Simulation summary

According to optB86b-vdW, Ti4W2AlSn [R-3m] has an energy of formation of -0.23 eV/atom.
According to PBEsol, Ca2TiSnO6 [Pmm2] (at 16 GPa) has a longest distance from O to its first shell of neighbours of 1.985 Å and a change in volume of -9.270 %.